DFT results

ordered Cs0.5K0.5LiTe (space group P4mm) | rev-vdW-DF2 | mean atomic volume: 33.3 A^3/atom
Ti3GeO8 (space group C222) | LDA | mean atomic volume: 10.9 A^3/atom
ordered Mg0.5Cd0.5Se (space group P-4m2) | r²SCAN | mean atomic volume: 27.5 A^3/atom
BiRhSe (space group P2_13) | r2SCAN+SOC | mean atomic volume: 21.3 A^3/atom